Simulation summary

With r²SCAN+rVV10, we obtain for glassy germanium-silicon-antimony-tellurium (21 at.% Ge, 6 at.% Si, 28 at.% Sb and 45 at.% Te) (remark: a learned potential made the glass) a harmonic heat capacity (500 K) of 0.227 J/(g K) and a harmonic heat capacity (600 K) of 0.228 J/(g K).